Within r2SCAN meta-GGA, NaScTiO4 (space group Pnma) is found to have a density of 3.84 g/cm³, an energy above competing phases of 25 meV/atom and a cohesive energy of 6.25 eV/atom.
Within vdW-DF-cx, orthorhombic silicon monoselenide (SiSe) (space group #63) is found to have a calculated band gap of 0.00 eV.